Computed values

The C-H pair (C<sub>B</sub>–H<sub>i</sub>) in BN [F-43m, no. 216] (charge -1, spin 1/2, about Cs symmetry, nucleus: B with 4 N at 1.53 to 1.57 Å, 2.21 Å from the atom with the most spin, mean of 2 alike) was studied in r²SCAN on HSE06 geometries (remark: this charge is never the stable one; in a test radical the isotropic part was over 25% off the all-electron value), where its isotropic ¹¹B hyperfine coupling a equals 6.67 MHz and its axial ¹¹B hyperfine coupling b (A∥ = a + 2b) equals 1.21 MHz.